Crystal	Case	Method	Remark	Lowest-formation-energy charge state at the VBM of monoclinic HfO<sub>2</sub> [e]
O vacancy near the monoclinic-HfO<sub>2</sub>(001)/amorphous-SiO<sub>2</sub> interface	d<sub>int</sub> = 6.2 Å (in a-SiO<sub>2</sub>, from interface #1)	r2SCAN	one site in one model; shallow levels aren't counted; includes a wider rearrangement of the stack	2